compound; case; theory; remark; formation energy relative to 0.5 perovskite BaTiO₃ + 0.5 perovskite NdAlO₃ [meV per formula unit]
perovskite BaTiO₃ with 4 Ba replaced by Nd and 4 Ti by Al in a supercell of 8 formula units; quasi-random site occupation (one cell), zero-stress geometry; r2SCAN+rVV10; not checked against measurements; 257.5